First-principles data

crystal, case, functional, remark, "Ir 4f7/2 core-level binding energy (CLBE, Fermi-level reference, aligned to one measured peak) [eV]", Ir 4f7/2 binding energy shift relative to the substrate peak [eV]
"Ir(111), with a quarter layer of O in fcc hollows (2×2)", "surface Ir atom (bonded to 2 H, O and 9 Ir, and to C of the adsorbate; 0.9 Å below the adsorbate-free surface's top heavy atom) beside reacted Ta(NMe2)5 (split into C10H28N5Ta (on Ir and O) and 2 × H (on Ir)), coverage 0.98 per nm²", PBEsol ΔSCF on r²SCAN+rVV10 geometries, "its lab check passed, but had no case like this; other products may be lower", 60.78, -0.02